Computed values

* Cr4SnSe8 in F-43m, neutral Cr vacancy, 26-atom cell, from the pure elements: PBEsol E_f 1.87 eV
* La2Ir3CuP4 in P-4m2, neutral Cu-on-La antisite, 30-atom cell, from the pure elements: rev-vdW-DF2 (remark: doubtful: it includes the strain energy of another functional's geometry) E_f 4.73 eV
* URhGa in P6̄2m, No. 189, neutral rhodium-site vacancy (V_Rh) (next to 3 Ga and 6 U), 27 atoms per supercell, pure elements as reference: SevenNet-0 (machine-learned potential) (remark: doubtful) E_f 0.72 eV
* Zr₅CSb₃ in P6₃/mcm, No. 193, neutral zirconium-site vacancy (V_Zr) (17-fold site), 36 atoms per supercell, pure elements as reference: PBEsol E_f 2.97 eV
* Li₃TaO₄ in P2/c, No. 13, neutral lithium-site vacancy (V_Li) (site 4 of 6), 48 atoms per supercell, pure elements as reference: MACE-MPA-0 (machine-learned potential) E_f 3.01 eV
* ordered Zr₀.₇₅Ti₀.₂₅N in Cmmm, No. 65, neutral interstitial nitrogen (Nᵢ), 32 atoms per supercell, pure elements as reference: r2SCAN+SOC E_f 2.58 eV
* MgLa₃Ag₄ in P4/mmm, No. 123, neutral magnesium-on-lanthanum antisite defect (Mg_La) (12-fold site), 32 atoms per supercell, pure elements as reference: r2SCAN+D3(BJ)+SOC (remark: doubtful: it includes the strain energy of another functional's geometry) E_f 0.30 eV
* KAg₃CdC₆N₆ in P312, No. 149, neutral silver-site vacancy (V_Ag), 34 atoms per supercell, pure elements as reference: r2SCAN (remark: doubtful: it includes the strain energy of another functional's geometry) E_f 2.31 eV